First-principles data

LaFCl2 [R3m] / HSE06+D3 / calculated band gap 5.97 eV
ScTiN2 [P4/mmm], in the ScZrN2 lattice / DFT-HSE06 / calculated band gap 0.00 eV
NbTa2Ge2Si4 [Fmm2] / DFT-HSE06 / calculated band gap 0.00 eV
ScCo5 [P6/mmm] / vdW-DF-C09 / calculated band gap 0.00 eV
CuBi [Pmma], +2% (001) biaxial strain / vdW-DF3-opt2 / calculated band gap 0.00 eV [experiment: unstrained CuBi (NiAs type, P63/mmc): band gap 0 eV (a metal, no gap)]
Ag5Li3 [P4/mmm], at 12 GPa / DFT-r2SCAN / calculated band gap 0.00 eV
SrCdH4F8 [F222] / DFT-HSE06 / calculated band gap 7.94 eV
CoNiAl3 [Imm2], -0.5% biaxial strain in the (100) plane / DFT-r2SCAN / calculated band gap 0.00 eV